KCdAs (potassium cadmium arsenide) (space group P63/mmc) was studied in DD-RSH-CAM with spin-orbit coupling, where its theoretical minimum direct energy gap less the fundamental gap with the dielectric-dependent range-separated hybrid DD-RSH-CAM equals 0.00 eV.
anhydrite (CaSO4) (space group Cmcm) was studied in DD-RSH-CAM, where its theoretical minimum direct energy gap less the fundamental gap with the dielectric-dependent range-separated hybrid DD-RSH-CAM equals 0.51 eV.
cubic SrF2 (space group Fm-3m) was studied in DD-RSH-CAM with spin-orbit coupling, where its theoretical minimum direct energy gap less the fundamental gap with the dielectric-dependent range-separated hybrid DD-RSH-CAM equals 0.03 eV.
Within DD-RSH-CAM with spin-orbit coupling, rhombohedral yttrium oxide chloride is found to have a theoretical minimum direct energy gap less the fundamental gap with the dielectric-dependent range-separated hybrid DD-RSH-CAM of 0.55 eV.
Within DD-RSH-CAM with spin-orbit coupling, Al3PSe3 (space group Cc) is found to have a theoretical minimum direct energy gap less the fundamental gap with the dielectric-dependent range-separated hybrid DD-RSH-CAM of 0.00 eV.
Within DD-RSH-CAM with spin-orbit coupling, LiBaCl3 (space group R-3c) is found to have a theoretical minimum direct energy gap less the fundamental gap with the dielectric-dependent range-separated hybrid DD-RSH-CAM of 0.00 eV.
Within DD-RSH-CAM with spin-orbit coupling, PtSi2As2 (space group P21) is found to have a theoretical minimum direct energy gap less the fundamental gap with the dielectric-dependent range-separated hybrid DD-RSH-CAM of 0.06 eV.
Within DD-RSH-CAM, MgBeC (magnesium beryllium carbide) (space group P63/mmc) is found to have a theoretical minimum direct energy gap less the fundamental gap with the dielectric-dependent range-separated hybrid DD-RSH-CAM of 1.16 eV.